thortveitite-type indium germanate
functional: GW (G₀W₀@HSE06)
calculated maximum bandgap in the neighbourhood of the Fermi energy: 4.572 eV
calculated HOMO-LUMO gap: 4.572 eV
expt.: band gap 4.43 eV